DFT results

* TiMo7 (P4/mmm), -2% biaxial strain in the (001) plane: HISS energy relative to the unstrained structure 23.08 meV atom⁻¹, average in-plane normal stress (+ tensile, − compressive) -12.20 GPa
* HfGe2TiO8 (Cmm2): HSE06+BSE lowest direct exciton binding energy 0.703 eV, refractive index n at 589 nm with electron-hole interaction 2.230
* Mo2SSeTe2 (R3m): PBEsol (remark: doubtful: it includes the strain energy of another functional's geometry) formation energy -0.47 eV per atom
* Al2CoTi (Cmmm): HSE06 V/N 13.5 Å^3/atom
* AlYN2 (P3m1): MVS electron band mass 0.27 m_0
* ordered Mg0.25Cd0.75S (P-43m): PBEsol+D3(BJ) (remark: doubtful: it includes the strain energy of another functional's geometry) formation energy -0.90 eV per atom
* ordered In0.2Ga0.8Sb (Imm2): r2SCAN (remark: doubtful: the gap is so narrow that the bands may be inverted) electron band mass 0.02 m_0
* silicon diselenide (SiSe2) (I-42d), (001) biaxial strain, ε = +2.4%: HSE06 computed E_g 3.48 eV [experimental value: unstrained SiSe2 (phase not stated): band gap = 2.4 eV]
* LiRb2CsF4 (Imm2): r2SCAN V/N 20.2 Å^3/atom
* Al3InAs3P (P3m1): BEEF-vdW V/N 24.4 Å^3/atom
* PbSi4GeC4 (Cm): PBEsol density of states within about 0.2 eV of the Fermi energy 0.132 states/eV per atom, Hill-averaged shear modulus G_H 83.29 GPa, isotropic Young's modulus in the Voigt–Reuss–Hill (VRH) scheme 211.2 GPa, ν_VRH 0.268, longitudinal sound speed in the polycrystalline material 6.931 km s⁻¹, v_t (polycrystal) 3.903 km s⁻¹
* Ga2SbS4 (I4/m): PBEsol formation energy -0.45 eV per atom